Computed values

4H-silicon carbide, In on the C site (In_C), 4H, C(h) site, q = -1 by HSE06 (partly with r2SCAN force constants) + T-matrix (remark: not checked against measurements; the defect's scattering is probably a little low; a charged defect's resonance can depend on the cell's size; from a small supercell, whose images affect the defect strongly) -> frequency of the lowest phonon-scattering resonance, sharp or broad, determined from scattering phase shifts 3.7 THz